{"compound": "Na2VF6", "space_group": "P-31m", "method": "BLYP", "total magnetic moment per atom [Bohr magnetons per atom]": 0.11}
{"compound": "rhombohedral lanthanum gallate", "method": "LDA", "calculated lowest direct band-gap energy E_dir [eV]": 3.769, "experiment": "LaGaO3 (orthorhombic perovskite, Pnma): band gap 4.4 eV"}
{"compound": "ZrSSe", "space_group": "#164", "method": "rev-vdW-DF2", "cell volume per atom [Å^3/atom]": 23.7}
{"compound": "SnGeSe₂", "space_group": "#8", "method": "LDA", "formation energy per atom [eV/atom]": -0.33}